Cu3Ni3C2 (space group R-3) (2/2 superlattice) was studied in PBEsol, where its formation energy equals 0.29 eV per atom.

MgPd3 (space group Pmmn) was studied in PET-OMat-S (machine-learned potential), where its formation energy equals -0.48 eV per atom.

Within PET-OMat-S (machine-learned potential), FeNiAu2 (space group P4mm) is found to have a mean atomic volume of 14.7 Å³ per atom.

Within HSE06+D3(BJ), Zr2TeSeS2 (space group Pm) (1/1 superlattice) is found to have a calculated E_gap of 0.23 eV.